crystal, case, functional, remark, harmonic wavenumber of the band's lowest mode [cm-1], harmonic wavenumber of the band's highest mode [cm-1], harmonic wavenumber (as seen by a field normal to the surface) [cm-1], harmonic wavenumber (as seen by a field parallel to the surface) [cm-1]
(101) surface of α-cristobalite SiO2 with 4.9 Q³ silanols/nm², "band of the bend of OH bonded to Si (mixed with the Si-O stretch of OH bonded to Si; the lower in wavenumber of 2 such; 3 modes per cell) at the reacting site before the step O-MoOCl3* + H → O-MoOCl2* + HCl (earlier: MoOCl4 binds at O-H and loses Cl as HCl), cell covering 1.6 square nanometres", r2SCAN+rVV10, such values missed their lab check in r2SCAN+rVV10, 865, 894, 892, 878